Simulation summary

At the ωB97X-D3(BJ) level, gaseous AsCl2(NEtMe)⁻ (doublet, anion of: dichloro(ethylmethylamino)arsine) shows a ZPE of 3.065 eV.

At the DD-PBE0 on HSE06 geometries level, Ge substituting for Si (Ge(Si)) in beta-silicon nitride (space group P63/m) (charge -1, spin 1/2, about Cs symmetry, nucleus: Si with 4 N at 1.73 to 1.74 Å, 4.51 Å from the atom with the most spin) (remark: this charge is never the stable one; the isotropic part lacks core polarization) shows a Si-29 contact hyperfine constant of -18.9 MHz and a ²⁹Si dipolar hyperfine coupling T (A∥ = a_iso + 2T) of -0.91 MHz.

At the a collision-limit estimate on ωB97M-V//PBE0-D3(BJ) with Lindemann falloff level, the gas-phase reaction SiI3N(C(CH3)(NCH3))(CH3) → SiI2N(C(CH3)(NCH3))(CH3) + I (remark: not checked against measurements) shows a decadic logarithm of the maximum rate coefficient in s⁻¹ at 300 °C in 100 Pa of N2 of -6.2.

At the rev-vdW-DF2 level, the bond scission of adsorbed RhCl(CO) that gives Rh(CO)* and Cl* on rhodium (211) shows a r(Rh···Cl) of the scissile bond in the transition structure of 2.56 Å, an absolute value of the transition-state imaginary frequency, frozen slab of 36 1/cm, a Bader charge on the adsorbate in the transition state (net) of -0.33 e and a ZPVE correction to the forward barrier height of 0.00 eV.

At the DFT (r2SCAN) level, NiAl (space group Pm-3m) (in shear on (110) along [001], other stresses relaxed) shows a d(Ni–Al) of the most stretched bond at shear strain γ = 17.5% of 2.743 Å.

According to rev-vdW-DF2, an adlayer of atomic Si on Si-terminated Mo5Si3(110) (1.01 nm² cell) (remark: lies above a mixture of thinner and denser layers in rev-vdW-DF2) has a work function for an areal density of 9.9 adsorbates per nm² of 4.85 eV and a mean Bader partial charge summed over each adsorbate, at 9.9 adsorbates per square nanometer of -0.01 e.

At the DFT (r2SCAN) level, P substituting for Li (P(Li)) in ferroelectric lithium tantalate shows a minimum P–O interatomic distance in charge state +4 of 1.71 Å, a Δr(P) from the lattice site, q = +4 of 0.30 Å, a minimum P–O interatomic distance in charge state +2 of 1.61 Å and a Δr(P) from the lattice site, q = +2 of 1.25 Å.

At the B2GP-PLYP-D3(BJ)//ωB97X-D3(BJ) level, the gas-phase dissociative electron attachment e⁻ + TeCl(OEt) → TeCl⁻ + OEt (remark: not checked against measurements; a structure keeps a stray imaginary mode) shows a thermodynamic threshold energy at 0 K of -0.01 eV.

At the DFT (PBEsol) level, an individual Ru adatom on Cu(110) at +3% (tensile) in-plane biaxial strain (remark: not checked against measurements; the adatom is metastable, as it's lower once it enters or rearranges the surface) shows a hopping diffusion barrier E_hop along the lowest-barrier direction of 0.402 eV, an adatom migration barrier for hopping in the second most favourable direction of 1.856 eV and an Ea (exchange mechanism, adatom with surface atom) of 0.356 eV.

According to PBEsol on r2SCAN geometries, an extra Cu atom in amorphous SiO2 of low density (charge -1, Fermi level at mid-gap, mean over cells' lowest sites) (remark: not checked against measurements; the glass is a bond-switching model) has a formation energy with μ_Cu = E(bulk Cu) of 4.36 eV and a formation energy with μ_Cu set to the energy of an isolated Cu atom of 0.28 eV.

At the B2GP-PLYP-D3(BJ)//ωB97X-D3(BJ) level, the gas-phase dissociative ionization e⁻ + Nb(NtBu)Br → Nb(NtBu)⁺ + Br + 2 e⁻ (remark: not checked against measurements) shows a thermodynamic threshold energy at 0 K of 10.62 eV.

According to DFT (LDA), wurtzite ZnO with Mg on 33.3% of the cation sites ((0001) film at -3% biaxial strain, one quasi-random Zn32Mg16O48 cell, lowest unconstrained path found for polarization reversal in 48 formula units) (remark: not checked against measurements) has a ferroelectric switching barrier of 71.6 meV per formula unit.

According to ωB97M-V//ωB97X-D3(BJ), ion-pair production in the gas phase (e + CoCl2(NH2) → NH2⁺ + CoCl2⁻ + e) (remark: not checked against measurements) has a thermodynamic threshold energy at 0 K of 9.82 eV.

According to DFT (PBEsol), a 2-atom Ir cluster on bare β-Mo2N(001) (lowest form found, unreacted with the surface) (remark: the same calculation in r2SCAN+rVV10 missed its lab check; rests on an intact structure that is metastable against reacting with the surface) has a per-atom dissociation energy of the supported cluster into isolated adatoms of -0.33 eV, a detachment energy of one atom to an isolated adatom of -0.66 eV, a ΔE per atom relative to bulk metal of 1.49 eV and a binding energy per atom relative to free atoms (positive = bound) of 6.88 eV.

At the transition-state theory on r2SCAN+rVV10 (no better than guessing on published processes) level, the initial uptake of (ethylcyclopentadienyl)(pyrrolyl)ruthenium after the inhibitor aniline (100 Pa; a layer with a one-molecule gap in each cell wherever it stays) on Ru(0001) (clean) vs. a-SiO2 (4.1 OH nm⁻²) (precursor at 10 Pa) (remark: this method missed its lab check on sticking probabilities; first steps on ideal surfaces, not a film's selectivity; one patch of a glass that a learned potential made; the limits are for a further step that takes 1 s or no time; the slab has a lower form; this approach missed its lab check on selectivity; uptake on Ru(0001) may be too high; uptake on SiO2 is rough) shows a lower bound on the base-10 logarithm of the uptake rate on Ru(0001) relative to SiO2 at 150 °C of 0.0 and a log10(uptake rate on Ru(0001) / uptake rate on SiO2) at 150 °C, upper limit of 7.1.

According to transition-state theory on rev-vdW-DF2, one Zr atom adsorbed on clean p(2×2)-reconstructed Si(100) with asymmetric dimers (remark: the same calculation in r2SCAN+rVV10 missed its lab check on barriers; assumes that the spin changes freely along the path; the prefactor is assumed, and may be tenfold off) has a hopping rate per path in the easiest direction at 25 °C of 3.9e-19 s⁻¹, a hopping rate per path in the easiest direction at 100 °C of 9.1e-13 s⁻¹, a hopping rate per path in the easiest direction at 250 °C of 1.8e-05 s⁻¹ and a hopping rate per path in the easiest direction at 400 °C of 0.21 s⁻¹.

At the DFT (r2SCAN) level, an interstitial Ir solute atom in hydrogenated amorphous silicon carbonitride SiCN:H (39% H) (charge -1, mean over cells' lowest sites) (remark: this method missed its lab check; the glass is a bond-switching model) shows a d_min(Ir–X), X = any neighbouring atom of 1.58 Å.

According to transition-state theory on r2SCAN+rVV10, tetrakis(dimethylamido)hafnium adsorbed on a full inhibitor layer of butylamine (bound by BuNH2 → C4H10N* + ½ H2; 2.5 per nm²) on clean (0001) surface of ruthenium (1.57 nm² cell) (remark: not checked against measurements; with estimated vibrations) has an Arrhenius activation energy of molecular desorption at 250 °C of 0.89 eV, a log10 of the attempt frequency for molecular desorption in s⁻¹ at 250 °C of 19.1, a decadic logarithm of the molecular desorption rate constant in s⁻¹ at 150 °C of 8.5, a decadic logarithm of the molecular desorption rate constant in s⁻¹ at 250 °C of 10.5 and a decadic logarithm of the molecular desorption rate constant in s⁻¹ at 350 °C of 11.9.

According to LAK on r2SCAN geometries, a Zn atom (bonded to 3 O; to 4 O without the defect; 3.16 Å from the defect) at interstitial H (charge +1; as a hydroxyl; nearest metals Zn at 2.3 Å, In at 2.5 Å, Zn at 2.6 Å, In at 2.7 Å and Zn at 3.2 Å) in amorphous In-Ga-Zn oxide (In:Ga:Zn = 1:1:2) (remark: such values missed their lab check; a learned potential made the glass) has a ⁶⁷Zn quadrupole coupling constant (C_Q) of 55.8 MHz.

At the scalar-relativistic CCSD(T) level, the Rh + Cs system (two neutral atoms in free space) (lowest electronic state found, head-on collision, by centre-of-mass energy) (remark: not checked against measurements) shows a distance of closest approach at 3000 eV of 0.522 Å.

According to PBEsol on r2SCAN geometries, vacancy-assisted Ir migration in cubic scandium trialuminide (Al3Sc) (space group Pm-3m) (on Al's site, paired with a vacancy of Al) (remark: not checked against measurements) has a solute–vacancy binding enthalpy at 0 K (positive when the pair is bound) of -0.08 eV.

According to r2SCAN+rVV10 on rescaled rev-vdW-DF2 geometries, substitutional Ga at a top-layer Ni site of the Ni-terminated δ-Ni2Si(100) surface (axes b < a < c) (remark: the same calculation in rev-vdW-DF2 missed its lab check on pure metals; the clean slab may be magnetic) has a ΔE for host + GaH3(g) → host with Ga replacing one Ni + 3/2 H2(g) + Ni(s, ferromagnetic) of -1.82 eV.

According to r2SCAN-D4//ωB97X-D3(BJ), the gas-phase dissociative electron attachment e⁻ + OsOCl → OsCl⁻ + O (remark: not checked against measurements) has a thermodynamic threshold energy at 0 K of 4.54 eV.

At the DFT (r2SCAN) level, Cl at the Ir(111)/3C-SiC(111) coincidence interface with Si-terminated SiC (one solute atom per 0.77 nm², matched at 4:3 surface cells, rotated by 30°, SiC strained by 1.9% and 1.9%) (remark: not checked against measurements; an idealized interface, with no sites tried inside the SiC) shows a solute segregation energy to the lowest-energy site from a substitutional site in bulk Ir (negative if bound) of -2.02 eV.